The N-vacancy pair (N_{C}–V_{C}) in 4H-silicon carbide (at the h site of C and the k site of C, spin moment 1 μB in charge state +2 and 0 μB in charge state +1) was studied in r²SCAN (remark: a lower electronic state was found; the pair isn't bound at some charges; such energies were too low in their lab check), where its Eem^vert (e⁻ capture, initial q = +2) equals 0.95 eV, its vertical photoionization energy for electron emission from charge state +1 equals 2.32 eV, its classical (Franck-Condon) emission energy for radiative hole capture at charge +1 equals 0.29 eV and its vertical optical ionization energy, hole to the valence band, initial charge state +2 equals 1.66 eV.

A Si dangling bond (backed by two Si and one Ge, a centre of the Pb family) with As in place of the Si near the interface of SiO2 on Si0.75Ge0.25(001) coherently strained to Si (0.9 Å deep in Si0.75Ge0.25, measured from interface 1) was studied in HISS (remark: one site in one model; not checked against measurements), where its passivation reaction energy (negative if exothermic) exchanging atoms with grey As and Si (Fermi level at mid-gap of Si0.75Ge0.25) equals -1.57 eV.